{"compound": "W3Al", "space_group": "Cmmm", "method": "r2SCAN", "ε2 at 3 eV excluding the intraband (Drude) term": 19, "ε2 at 5 eV excluding the intraband (Drude) term": 19}
{"compound": "TiFe2Si", "space_group": "P4/mmm", "method": "r2SCAN", "ε2 at 0.5 eV excluding the intraband (Drude) term": 5.6, "ε2 at 0.75 eV excluding the intraband (Drude) term": 6.5, "ε2 at 1 eV excluding the intraband (Drude) term": 22, "ε2 at 1.25 eV excluding the intraband (Drude) term": 20, "ε2 at 1.5 eV excluding the intraband (Drude) term": 19, "ε2 at 2 eV excluding the intraband (Drude) term": 24}
{"compound": "Zn8Au3Ca3", "space_group": "Immm", "method": "r2SCAN", "ε2 at 3 eV excluding the intraband (Drude) term": 8.6, "ε2 at 5 eV excluding the intraband (Drude) term": 4.7}
{"compound": "ZnMg11Ca", "space_group": "C2/m", "method": "r2SCAN", "ε2 at 0.5 eV excluding the intraband (Drude) term": 161, "ε2 at 0.75 eV excluding the intraband (Drude) term": 78, "ε2 at 1 eV excluding the intraband (Drude) term": 55, "ε2 at 1.25 eV excluding the intraband (Drude) term": 41, "ε2 at 1.5 eV excluding the intraband (Drude) term": 31, "ε2 at 2 eV excluding the intraband (Drude) term": 14}
{"compound": "Cu2PdSiTe4", "space_group": "I-42m", "method": "r²SCAN+rVV10", "ε2 at 3 eV excluding the intraband (Drude) term": 7.2, "ε2 at 5 eV excluding the intraband (Drude) term": 8.0}
{"compound": "Zn2AgMgLa4", "space_group": "R-3m", "method": "r2SCAN", "ε2 at 3 eV excluding the intraband (Drude) term": 8.5, "ε2 at 5 eV excluding the intraband (Drude) term": 6.0}
{"compound": "RuNiCr2", "space_group": "P4/mmm", "method": "r2SCAN", "ε2 at 3 eV excluding the intraband (Drude) term": 27, "ε2 at 5 eV excluding the intraband (Drude) term": 7.6}
{"compound": "Al3ZnPa2", "space_group": "P6_3/mmc", "method": "r2SCAN", "ε2 at 0.5 eV excluding the intraband (Drude) term": 139, "ε2 at 0.75 eV excluding the intraband (Drude) term": 100, "ε2 at 1 eV excluding the intraband (Drude) term": 60, "ε2 at 1.25 eV excluding the intraband (Drude) term": 38, "ε2 at 1.5 eV excluding the intraband (Drude) term": 34, "ε2 at 2 eV excluding the intraband (Drude) term": 20}
{"compound": "Al4ZnAg3La2", "space_group": "P-4m2", "method": "r2SCAN", "ε2 at 0.5 eV excluding the intraband (Drude) term": 60, "ε2 at 0.75 eV excluding the intraband (Drude) term": 35, "ε2 at 1 eV excluding the intraband (Drude) term": 25, "ε2 at 1.25 eV excluding the intraband (Drude) term": 20, "ε2 at 1.5 eV excluding the intraband (Drude) term": 14, "ε2 at 2 eV excluding the intraband (Drude) term": 19}
{"compound": "Al9Ir4Sc11", "space_group": "Cmmm", "method": "r2SCAN", "ε2 at 0.5 eV excluding the intraband (Drude) term": 83, "ε2 at 0.75 eV excluding the intraband (Drude) term": 54, "ε2 at 1 eV excluding the intraband (Drude) term": 39, "ε2 at 1.25 eV excluding the intraband (Drude) term": 28, "ε2 at 1.5 eV excluding the intraband (Drude) term": 23, "ε2 at 2 eV excluding the intraband (Drude) term": 18}
{"compound": "Ga2InRuBa", "space_group": "P4/mmm", "method": "r2SCAN", "ε2 at 3 eV excluding the intraband (Drude) term": 17, "ε2 at 5 eV excluding the intraband (Drude) term": 5.5}
{"compound": "ScZr9In2", "space_group": "P4/mmm", "method": "r2SCAN", "ε2 at 0.5 eV excluding the intraband (Drude) term": 86, "ε2 at 0.75 eV excluding the intraband (Drude) term": 71, "ε2 at 1 eV excluding the intraband (Drude) term": 51, "ε2 at 1.25 eV excluding the intraband (Drude) term": 42, "ε2 at 1.5 eV excluding the intraband (Drude) term": 31, "ε2 at 2 eV excluding the intraband (Drude) term": 21}
{"compound": "kravtsovite (Ag2PdS)", "method": "r2SCAN", "ε2 at 3 eV excluding the intraband (Drude) term": 12, "ε2 at 5 eV excluding the intraband (Drude) term": 5.5}
{"compound": "CrGeON", "space_group": "P4/mmm", "method": "r2SCAN", "ε2 at 3 eV excluding the intraband (Drude) term": 5.1, "ε2 at 5 eV excluding the intraband (Drude) term": 10}
{"compound": "NiBi2", "space_group": "C2/m", "method": "r2SCAN", "ε2 at 0.5 eV excluding the intraband (Drude) term": 66, "ε2 at 0.75 eV excluding the intraband (Drude) term": 44, "ε2 at 1 eV excluding the intraband (Drude) term": 37, "ε2 at 1.25 eV excluding the intraband (Drude) term": 35, "ε2 at 1.5 eV excluding the intraband (Drude) term": 31, "ε2 at 2 eV excluding the intraband (Drude) term": 26}
{"compound": "IrTi3C", "space_group": "Imma", "method": "r2SCAN", "ε2 at 0.5 eV excluding the intraband (Drude) term": 40, "ε2 at 0.75 eV excluding the intraband (Drude) term": 24, "ε2 at 1 eV excluding the intraband (Drude) term": 27, "ε2 at 1.25 eV excluding the intraband (Drude) term": 32, "ε2 at 1.5 eV excluding the intraband (Drude) term": 24, "ε2 at 2 eV excluding the intraband (Drude) term": 19}